Crystal	Symmetry	System	Method	Remark	Result
SiC	P63mc	N on Si's site at the C core of the basal 90° Shockley partial, 4H polytype, Burgers vector 1/3⟨1-100⟩, line along ⟨11-20⟩, glide plane (0001), core structure: glide set, with the single-period reconstruction, one defect per 12.3 Å of line	HSE06 on r2SCAN geometries	not checked against measurements	most stable charge state (at the core, Fermi level at mid-gap) 1 e; most stable charge state (in the bulk, Fermi level at mid-gap) 1 e; transition level above the bulk valence band (+1/0, at the core) 1.59 eV; transition level above the bulk valence band (0/-1, at the core) 2.17 eV; transition level above the bulk valence band (+1/0, in the bulk) 1.83 eV; transition level above the bulk valence band (0/-1, in the bulk) 2.13 eV
Si	Fd-3m	interstitial H at the Frank partial of vacancy type, Burgers vector 1/3⟨111⟩, line along ⟨110⟩, fault plane (111), core structure: 5/7 ring, with every atom fourfold, one defect per 15.4 Å of line	HSE06 on r2SCAN geometries	not checked against measurements	most stable charge state (at the core, Fermi level at mid-gap) 0.00 e; most stable charge state (in the bulk, Fermi level at mid-gap) 1 e; transition level above the bulk valence band (+1/0, at the core) 0.55 eV; transition level above the bulk valence band (0/-1, at the core) 0.69 eV; transition level above the bulk valence band (+1/-1, in the bulk) 0.81 eV
GaAs	F-43m	interstitial Ni at the As core of the perfect 60° dislocation, Burgers vector 1/2⟨110⟩, line along ⟨110⟩, glide plane (111), core structure: glide set, with a 5/7 ring and a single period, one defect per 16.0 Å of line	HSE06 on r2SCAN geometries	not checked against measurements	most stable charge state (at the core, Fermi level at mid-gap) 0.00 e; most stable charge state (in the bulk, Fermi level at mid-gap) 0.00 e; transition level above the bulk valence band (+1/0, at the core) 0.68 eV; transition level above the bulk valence band (+1/0, in the bulk) 0.60 eV